Computed values

According to MACE-MPA-0 (machine-learned potential), HfTi₃Zr₄N₂ (Fmmm, No. 69) (remark: without LO-TO splitting) has a highest-frequency Γ mode without LO–TO splitting of 541 cm⁻¹.
According to MACE-MPA-0 (machine-learned potential), CdHg₂MnS₄ (Cm, No. 8) (remark: not the ground state; without LO-TO splitting) has a highest-frequency Γ mode without LO–TO splitting of 282 cm⁻¹.
According to DFT-r2SCAN, KAg₂AsCl₆ (R-3, No. 148) has an electron band mass of 1.17 m_0.
According to evGW@r2SCAN, Li₂H₄O₂BrI (Pmm2, No. 25) (+1% uniaxial strain along [001], other dimensions held) has a computed minimum direct energy gap of 7.155 eV.